Simulation summary

formula	case	functional	remark	desorption energy of the etching product [eV]
fluorinated m-ZrO<sub>2</sub>(-111) with 18.0 F/nm²	reaction ZrH* + 3 F* → Zr vacancy + ZrHF3(g) at a top Zr atom (originally bonded to 6 F; already out on the surface, 6.4 Å from its lattice site), in a rebuilt form of the surface, 1.33 nm² cell	rev-vdW-DF2//r2SCAN+rVV10	not checked against measurements; includes a rearrangement of the surface; the surface has many rebuilt forms, and lower ones may exist; the surface is metastable, as it has a lower form	1.91